DFT results

Task: estimate the TM result for LiAlI4 [I-4] (-1.5% biaxial strain in the (100) plane, other dimensions held) (remark: doubtful: the cell isn't fully relaxed).
Answer: energy difference ΔE with respect to the unstrained lattice 1.729 meV/atom and mean in-plane normal stress in the tension-positive convention -0.372 GPa

Task: estimate the LDA result for MoSn2 [I4/mcm].
Answer: ΔE_f 0.04 eV per atom

Task: estimate the SevenNet-0 (machine-learned potential) result for SrPbCl4 [#123].
Answer: C44 6.89 GPa, polycrystalline Poisson's ratio ν (Hill average) 0.350, longitudinal wave velocity of the polycrystalline aggregate 3.417 km s⁻¹, aggregate shear-wave velocity V_S 1.641 km s⁻¹ and elastic Debye temperature θ_D 177.7 K

Task: estimate the PET-OMat-S (machine-learned potential) result for thallium bismuth ditelluride [#160] (remark: without LO-TO splitting).
Answer: maximum zone-center phonon frequency (no LO-TO splitting) 113 1/cm

Q: What does GGA-PBEsol give for Cu2CdSnTe2S2 [#42]?
A: The isotropic shear modulus μ (Hill approximation) is 20.69 GPa, the isotropic Young's modulus in the Voigt–Reuss–Hill (VRH) scheme is 55.67 GPa, the highest Γ-point phonon frequency of the simulation cell is 286.1 1/cm, the Cu2CdSnTe4–Cu2CdSnS4 mixing energy (I-42m endmembers as reference) is 43.98 meV/atom, the polycrystalline Poisson's ratio ν (Hill average) is 0.346 and the longitudinal wave velocity of the polycrystalline aggregate is 3.931 km s⁻¹.

Q: What does HSE06 give for MgZnCd2Te4 [#6]?
A: The m_e* is 0.13 m_e.

Q: What does MS0 give for HfZrNb2Si2 [I4mm] (remark: doubtful: it includes the strain energy of another functional's geometry)?
A: The ΔE_f is -0.65 eV per atom.

Task: estimate the r²SCAN result for Cs3RbAu2As2 [#6].
Answer: softest optical mode frequency at q = 0 (negative if unstable) 32.36 1/cm

Q: What does LDA give for SrAg2S2 [P-3m1]?
A: The atomic volume is 20.6 Å³ per atom.

Task: estimate the GGA-PBEsol result for dibarium stannate [#70].
Answer: bulk modulus B 67 GPa

Task: estimate the GGA-PBEsol result for Ca4P2O [#139] (remark: without LO-TO splitting).
Answer: maximum zone-center phonon frequency (no LO-TO splitting) 463 1/cm

Q: What does CHGNet 0.3.0 (machine-learned potential) give for CeFeGe3 [#107] (ε_[001] = +2%, uniaxial)?
A: The atomic volume is 18.2 Å³ per atom.

Task: estimate the r2SCAN+D3(BJ) result for RhAsSe [#198] (at 20 gigapascals).
Answer: theoretical lowest direct bandgap 1.714 eV

Q: What does HSE06 give for Hf2SnBiSb2 [#8]?
A: The theoretical bandgap energy is 0.00 eV.

Task: estimate the HSE06 result for KLiCu2Br4 [#23] (ε_[010] = +1%, uniaxial).
Answer: maximum first-shell bond length around copper 2.672 Å

Task: estimate the SevenNet-l3i5 (machine-learned potential) result for HfMoGe [#62] (ε_[010] = +1.5%, uniaxial) (remark: without LO-TO splitting).
Answer: maximum zone-center phonon frequency (no LO-TO splitting) 268 1/cm